Compound & Space group & Method & Density of states at the Fermi energy [per eV per atom] \\
\hline
Sr$_3$Au$_2$Ga$_4$ & No. 12 & DFT-r2SCAN & 0.46 \\